DFT-r2SCAN run on trigonal CTa₂ [P3̄m1], one N atom captured by the C monovacancy, N coordinated by 6 Ta finished: d_min(N-Ta) = 2.19 Å, off-center displacement of N from the vacancy at the nearest ideal C site = 0.00 Å